Calculated properties

OH(ads) on CoSi<sub>2</sub>(110) with Co/Si termination | rev-vdW-DF2 | shortest O–Si bond length between adsorbate and surface 1.88 Å | length of the O–H bond in the adsorbed state 0.98 Å
SiH<sub>2</sub>OH/MoSi<sub>2</sub>(10-11) (hexagonal phase, Si termination) | rev-vdW-DF2 (remark: the surface itself rearranges; some starts fell apart, so it may be short-lived) | shortest O–Si bond length between adsorbate and surface 1.85 Å | shortest Si–Mo bond length between adsorbate and surface 2.47 Å | shortest adsorbate-surface Si-Si bond length 2.65 Å | shortest H–Mo bond length between adsorbate and surface 1.92 Å | length of the O–H bond in the adsorbed state 0.99 Å | length of the O–Si bond in the adsorbed state 1.86 Å
OH adsorbed on (111)-oriented, Ni/Si-terminated NiSi after prior adsorption of 10.4 O atoms per nm², simulation cell of 1.16 nm² in the surface plane | rev-vdW-DF2 (remark: the surface itself rearranges; the layer rearranges into a lower form than its reference; the search may have missed a lower arrangement of the layer; may include a further rebuilding of the surface) | shortest O–Si bond length between adsorbate and surface 1.64 Å | length of the O–H bond in the adsorbed state 0.97 Å
Hacac adsorbed on Si-terminated MnP-type RhSi(011) (axes b < a < c), Hacac: acetylacetone (enol) | rev-vdW-DF2 | shortest O–Si bond length between adsorbate and surface 1.71 Å | shortest C–Si bond length between adsorbate and surface 1.97 Å | length of the longest C-C bond within the adsorbed species 1.52 Å | maximum C-O bond length within the adsorbate 1.43 Å
SiCl<sub>2</sub>OCH<sub>3</sub> on Si-terminated TaSi<sub>2</sub>(10-12) | rev-vdW-DF2 | shortest O–Si bond length between adsorbate and surface 1.81 Å | shortest Si–Ta bond length between adsorbate and surface 2.60 Å | shortest adsorbate-surface Si-Si bond length 2.68 Å | length of the C–H bond in the adsorbed state 1.10 Å | length of the C–O bond in the adsorbed state 1.46 Å | length of the O–Si bond in the adsorbed state 1.83 Å